Simulation summary

bare Co(0001) slab, reaction [C5H7O2]* + HfCl4 → Cl* + [C5H7O2]HfCl3* at a full inhibitor layer of acetylacetone (enol) (bound by Hacac → C5H7O2* + ½ H2; 2.7 per nm²), 1.47 nm² supercell, gas pressure 10 Pa by transition-state theory on r²SCAN+rVV10 (remark: not checked against measurements; from a constrained structure, not a true saddle; with estimated vibrations) => log10(k_−1/s⁻¹) for the reverse step at 250 °C 12.0, log10(forward TOF / s⁻¹) at 250 °C, without the back reaction 4.1
4H-SiC (P6$_{3}$mc), O$_{C}$ defect, at the h site of C, total magnetic moment 0 μ_B for q = +2 and 1 μ_B for q = +1 by r²SCAN (remark: such values missed their lab check) => emission FWHM at 0 K for hole capture in charge state +1 0.37 eV
Ni(C$_{5}$H$_{5}$)$_{2}$(s), type: molecular crystal, space group: P21/c, Z (primitive): 2, model: ordered (actual crystal disordered) by rev-vdW-DF2 (remark: this method missed its lab check on differences between like compounds; this functional's sublimation energies depend on the pseudopotentials) => magnitude of the static lattice energy (vibrations neglected) 83.8 kJ mol⁻¹, latent heat of sublimation at 298 K 77.6 kJ mol⁻¹, ΔE (crystal → unrelaxed gas-phase molecules) 84.7 kJ mol⁻¹, negative of the monomer deformation energy in the crystal (−E$_{def}$) -0.9 kJ mol⁻¹
Sb_6 cluster adsorbed on Ru(0001), no chemical reaction with the support by PBEsol (remark: the same calculation in r2SCAN+rVV10 missed its lab check; a larger cell may hold a lower, longer shape) => energy of the heaped or upright form less the flat-lying form 2.95 eV
Ga in place of one Mo atom 1.5 Å below the Si-terminated Mo3Si(110) surface, Ga relaxes off the site by r²SCAN+rVV10 on rescaled rev-vdW-DF2 geometries (remark: the same calculation in rev-vdW-DF2 missed its lab check on pure metals) => E$_{subst}$ for Ga replacing Mo, with μ(Ga) = E(GaH$_{3}$, gas) − (3/2)E(H$_{2}$, gas) and μ(Mo) = E(solid Mo) per atom -0.85 eV, seg. energy (ref. like site at depth 4.1 Å, negative favors this site) -0.81 eV
SiF$_{2}$(ads) → SiF(ads) + F(ads) on NiSi(010) (Ni/Si termination, b < a < c) by optB88-vdW//rev-vdW-DF2 (remark: not checked against measurements) => reaction energy E$_{rxn}$, non-interacting separate adsorbates -0.34 eV
amorphous In-Ga-Zn-O (In:Ga:Zn = 2:1:1), O atom (neighbours In at 2.08 Å (which has 6 O), In at 2.15 Å (4 O), In at 2.15 Å (5 O), In at 2.57 Å (5 O); 3.49 Å from the defect) at an O vacancy (charge 0; the missing O was bonded to 4 In; nearest metals In at 1.9 Å, In at 2.2 Å, In at 2.6 Å, In at 2.7 Å and Zn at 3.2 Å) by r²SCAN with a full core hole (remark: such values missed their lab check; a learned potential made the glass) => O K-edge XANES onset shift (same atom, with defect minus without) 0.03 eV, O K-edge XAS spectral centroid relative to that of the same atom in the absence of the defect 0.08 eV
amorphous In-Ga-Zn-O (In:Ga:Zn = 1:1:2), Ga atom (bonded to 4 O at 1.80 to 1.86 Å), quenched structure 5, no defects by LAK on r²SCAN geometries (remark: such values missed their lab check; a learned potential made the glass) => ⁷¹Ga NMR quadrupolar coupling parameter C_Q -13.1 MHz
slab model of the orthorhombic Pca21 Hf$_{0.5}$Zr$_{0.5}$O$_{2}$ (101) surface (free-standing, 8 cation layers), polar axis: c, ordering: alternate Hf and Zr planes, adsorbates: none by one-shot HSE06 on r²SCAN+rVV10 orbitals and geometries (remark: not checked against measurements; the k-mesh can miss a band edge) => ionization energy at the positive polar face 5.34 eV, E$_{vac}$ − E$_{VBM}$ at the negative polar surface 7.46 eV, EA of the positively polarized surface 1.45 eV, electron affinity χ of the negatively poled surface 3.57 eV, calculated E$_{gap}$ (counting any surface states) 3.9 eV
Si(001)-(2×1) surface terminated with hydrogen except at the reaction site, band of the bend of SiH bonded to Cl and two Si (mixed with the wag of SiH2 bonded to two Si; the lower in wavenumber of 2 such; one mode per cell) at the reacting site before the step Cl* + H* → HCl(g) (with both atoms from the first of two neighbouring top atoms that aren't dimerised (SiH-Cl and SiH-H); each site atom also has an outer H), 2.4 nm² supercell by rev-vdW-DF2 (remark: not checked against measurements) => I$_{IR}$ per cell (E ⊥ surface) 0.0 km/mol
cleavage of chlorine from surface-bound Si$_{2}$Cl$_{6}$, with SiCl$_{2}$SiCl$_{3}$ and Cl both staying adsorbed, on TaSi$_{2}$(10$\bar{1}$2) terminated by silicon by rev-vdW-DF2 (remark: not checked against measurements) => reaction energy E$_{rxn}$, non-interacting separate adsorbates -1.25 eV
β-Si$_{3}$N$_{4}$ (0001) surface with NH$_{2}$ and NH densities of 6.0 and 6.0 nm⁻², respectively, reaction N-H* + MoCl5 → N-MoCl4* + HCl (first ligand exchange), surface cell area 1.50 nm² by HSE06-D3(BJ)//r²SCAN+rVV10 (remark: r2SCAN+rVV10 missed its lab check on barriers; a lower path may exist) => E$_{a}$ (relative to the adsorbed state) 0.19 eV, E$_{TS}$ relative to separated reactants -1.34 eV, backward barrier from an intermediate 0.35 eV
chlorine-terminated germanium (111) with one Ge-Cl bond per top-layer atom, etch step (*Ge)3GeCl + HF(g) → (*Ge)2GeClF + *GeH (HF breaking the Ge-Ge back bond), 1.25 nm² supercell by HSE06-D3(BJ)//r²SCAN+rVV10 (remark: not checked against measurements) => reactant adsorption energy (negative if bound) -0.13 eV, E$_{rxn}$ (product minus isolated reactants) 1.15 eV
the aqueous conversion of [TiF(OH)3(H2O)2] (distorted octahedral, singlet) to [TiF(OH)3] (tetrahedral, singlet), balanced by liquid water by LC-ωPBE-D3(BJ)/SMD//B3LYP-D4 with no outer waters (remark: not checked against measurements) => ΔG°(25 °C) -15.6 kJ mol⁻¹
gas-phase DEA reaction AlH(NiPr$_{2}$) + e⁻ → Al(NiPr$_{2}$) + H⁻ by PBE0-D3(BJ)//ωB97X-D3(BJ) (remark: not checked against measurements) => thermodynamic threshold (T = 0 K) 1.18 eV
cubic Sc2O3 (Ia-3), interstitial H, charge +1 by r²SCAN (remark: such values missed their lab check) => initial-state O 1s BE shift vs. pristine bulk (one atom at 3.4 Å from the defect center, lower-valued of 2 distinct environments there) 0.23 eV, O 1s BE(defective) − BE(pristine), initial state only, single atom, higher-valued of 2 kinds of site at 3.4 Å from the defect centre 0.36 eV, O 1s E$_{B}$(defective) − E$_{B}$(pristine) in the initial-state picture for an atom 3.8 Å from the defect centre 0.36 eV, O 1s E$_{B}$(defective) − E$_{B}$(pristine) in the initial-state picture for an atom 4.4 Å from the defect centre 0.33 eV, O 1s E$_{B}$(defective) − E$_{B}$(pristine) in the initial-state picture for an atom 5.4 Å from the defect centre 0.33 eV
cubic BAs (F$\bar{4}$3m), Co$_{B}$ defect, net magnetization 2 μB (q = 0), 3 μB (q = -1) by HSE06 (remark: such values missed their lab check) => reorganisation energy λ for q = 0, starting at the q = -1 equilibrium geometry 0.07 eV, mean number of phonons emitted (Huang–Rhys factor) on relaxing in charge state 0 from the charge -1 geometry 3.3, effective vibrational quantum ħΩ at charge 0 along the generalized coordinate Q between charge states 0 and -1 22 meV, reorganisation energy λ for q = -1, starting at the q = 0 equilibrium geometry 0.09 eV, mean number of phonons emitted (Huang–Rhys factor) on relaxing in charge state -1 from the charge 0 geometry 3.7, effective vibrational quantum ħΩ at charge -1 along the generalized coordinate Q between charge states 0 and -1 23 meV
rutile-type TiO$_{2}$–SnO$_{2}$ superlattice with (100) interfaces, cation planes per layer: 2/2, stress: zero, SG Pc, axes: ideal rutile by LDA (remark: the same calculation in r2SCAN+rVV10 missed its lab check; the cell is polar, so this may be a frozen ferroelectric's response; undoped rutile TiO2 comes out much too soft) => soft phonon frequency for polarization along a 223 cm-1, frequency of the soft mode polarized along b 212 cm-1, soft TO mode frequency for E ∥ c 105 cm-1, soft-mode fraction of the ionic dielectric constant along a 0.24, soft-mode share of the b-axis lattice permittivity 0.28, soft-mode share of the c-axis lattice permittivity 0.44
B-doped silica glass with B/Si = 4/15 (simulated as Si$_{30}$B$_{8}$O$_{72}$), reaction B-O + NH3 → B-NH2 + H-O of one molecule with one B-O bond, at the saddle point for cleavage of one representative 1.36 Å bond between the attacked B, bound to 3 O, and the leaving O, bridging 1 B and 1 Si at 125° by r²SCAN+rVV10 (remark: the glass is a bond-switching model) => imaginary frequency ω$_{i}$ of the unstable mode in an otherwise rigid glass 910 cm-1, B···O separation of the attacked centre and the leaving atom 1.74 angstrom, distance of the molecule's nitrogen atom from the attacked boron atom 1.54 angstrom, separation of the migrating hydrogen from the molecule-derived nitrogen 1.43 angstrom, interatomic distance between the departing O and the migrating H 1.13 angstrom
Pca2₁ HfO$_{2}$ with 6.25% Si on the cation sites, +1% biaxial strain relative to the polar phase's (111) plane, lowest-energy orientation for this phase, one Hf$_{30}$Si$_{2}$O$_{64}$ SQS cell by r²SCAN (remark: not checked against measurements) => smallest pseudocubic lattice constant 5.014 angstrom, intermediate pseudocubic lattice parameter 5.036 angstrom, max(a$_{pc}$, b$_{pc}$, c$_{pc}$) 5.331 angstrom
wurtzite AlN with Ca on 8.33% of the cation sites and Ti on 8.33% of the cation sites, (0001) film at -2% biaxial strain, one quasi-random Al40Ca4Ti4N48 cell by LDA (remark: the same calculation in r2SCAN+rVV10 missed its lab check) => in-plane optical dielectric constant (perpendicular to c) 5.05, ion-clamped dielectric constant parallel to c 5.39
amorphous In-Ga-Zn-O (In:Ga:Zn = 3:1:1), In atom (bonded to 5 O; to 6 O without the defect; 3.14 Å from the defect) at an O vacancy (charge +2; the missing O was bonded to 2 In and 2 Zn; nearest metals Zn at 2.2 Å, Zn at 2.7 Å, In at 2.9 Å, Ga at 3.1 Å and Ga at 3.1 Å) by HSE06 on r²SCAN geometries (remark: such values missed their lab check, which had only other elements; a learned potential made the glass) => ¹¹⁵In NQCC (C_Q) 250 MHz
gaseous GaH3(PMe3), name: trihydrido(trimethylphosphine)gallium by ωB97X-D3(BJ) => stockholder (Hirshfeld) charge on Ga 0.11 e, Hirshfeld atomic charge of each terminal H bound to the Ga centre -0.16 e, Hirshfeld charge on the trimethylphosphine ligand 0.37 e
Ruddlesden-Popper Sr2HfO4, (001) film at 0% biaxial strain, space group P42/ncm by PBEsol (remark: not checked against measurements) => lowest non-acoustic phonon frequency at the gamma point (28-atom cell, LO-TO splitting omitted) 46 cm-1, highest optical phonon frequency at q = 0 (28-atom cell, no non-analytical correction) 816 cm-1
MoCl$_{5}$/hydroxylated α-Al$_{2}$O$_{3}$(0001), bridging OH density 15.3 nm⁻², intact molecule, surface coverage 0.73 nm^-2 by r²SCAN+rVV10 (remark: at best metastable, as a reacted form is lower in r2SCAN+rVV10; a bond of the surface opens) => surface deformation energy 2.17 eV, deformation energy of the adsorbate 1.14 eV, ΔE$_{int}$ of the deformed adsorbate and slab -4.39 eV, nonlocal vdW term of the adsorption energy -0.50 eV, ΔZPE of adsorption 0.02 eV, harmonic wavenumber of the highest-frequency adsorbate mode 493 cm-1
gas-phase dissociative ionization e⁻ + WCp(CO)2(NO) → W(CO)2(NO) + Cp⁺ + 2 e⁻ by PBE0-D3(BJ)//ωB97X-D3(BJ) (remark: not checked against measurements) => thermodynamic threshold (T = 0 K) 13.86 eV
the reaction cyclo[BBB]* → BBB* on Mo(110) by RPBE//rev-vdW-DF2 => forward activation barrier from the adsorbed reactant 0.09 eV
an adlayer of atomic N on Si-terminated TiSi(210) (axes b < c < a), 0.97 nm² cell by r²SCAN+rVV10//rev-vdW-DF2 (remark: not checked against measurements; the surface itself rearranges; may be too high, as it was run without spin) => ΔE$_{f}$ per adsorbate at 10.3 nm^-2 vs. N$_{2}$(g), mean -1.13 eV
an isolated pair of neutral Se and Mo atoms, lowest electronic state found, spin-unrestricted by scalar-relativistic CCSD(T) (remark: unlike r2SCAN's) => net unpaired electron count at an internuclear distance of 1.4 Å 2, net unpaired electron count at an internuclear distance of 1.5 Å 2, net unpaired electron count at an internuclear distance of 1.6 Å 2, net unpaired electron count at an internuclear distance of 1.8 Å 2
baddeleyite (ZrO$_{2}$), Sr$_{Zr}$ defect, ground-state structure at each charge state q by DD-r²SCAN (remark: not checked against measurements) => relaxation volume for q = -2, E$_{F}$ at the VBM 14.5 Å³, defect relaxation volume in charge state -2 at E$_{F}$ = E$_{CBM}$ 13.9 Å³, linear strain dependence of the formation energy under in-plane biaxial tension on (001), defect charge -2, Fermi level pinned at the valence band edge -313 meV/%, formation energy change per unit tensile strain under [100] uniaxial stress, q = -2, E$_{F}$ at the valence band maximum -150 meV/%
SiH$_{3}$N(CH$_{3}$)$_{2}$ + AlI$_{3}$ → SiH$_{2}$IN(CH$_{3}$)$_{2}$ + AlHI$_{2}$ (gas-phase ligand exchange) by ωB97X-D3(BJ) => entropy of reaction at 298 K and 1 bar 3.5 J/(mol K), ZPE contribution to the enthalpy of reaction -1.1 kJ mol⁻¹
α-cristobalite SiO2(101) with 4.9 single silanols per nm², N atom (in C12H31MoN4; bonded to 2 C and Mo; N-C 1.45 to 1.46 Å, N-Mo 1.96 Å) of the adsorbed product of the step O-H* + Mo(NtBu)2(NMe2)2 → O-Mo(NtBu)(NHtBu)(NMe2)2*, coverage 0.61 per nm² by PBEsol ΔSCF on r²SCAN+rVV10 geometries (remark: not checked against measurements; the product may have lower forms) => core-level N 1s binding-energy shift (relative to N bonded to 2 C and Mo in gaseous Mo(NtBu)2(NMe2)2) 0.63 eV